DFT results

When the Co_{Te}× defect in CoTeBr [C2/m, monoclinic] (36-atom supercell, referenced to the pure elements) is calculated with rVV10 (remark: doubtful), the formation energy is 2.6 eV. We ran vdW-DF3-opt1 on the V_{Pt}× defect (next to 1 Ge, 4 Pt and 5 Si) in Pt7PdGe3Si5 [Pm, monoclinic] (32-atom supercell, referenced to the pure elements) (remark: doubtful: it includes the strain energy of another functional's geometry) and found that its formation energy is 1.8 eV.